| compound | system | theory | remark | reaction free energy ΔG (T = 25 °C, p = 1 bar for each gas) [eV] | reaction free energy ΔG (T = 400 °C, p = 1 bar for each gas) [eV] | reaction free energy ΔG (T = 900 °C, p = 1 bar for each gas) [eV] |
|---|---|---|---|---|---|---|
| amorphous phase of TiO2 | reaction Ti-O + HCl → Ti-Cl + H-O of one molecule with one Ti-O bond, scission of a representative 2.02 Å bond, with 6 O around the attacked titanium and 3 Ti around the leaving oxygen, whose other bonds lie 101° and 138° from it | r2SCAN+rVV10 | this method missed its lab check on reaction energies; a learned potential made the glass; other bonds change too; the search is unsure in glasses with a metal; the molecule splits at another bond first; the attacked bond doesn't fully break | 1.67 | 2.28 | 3.09 |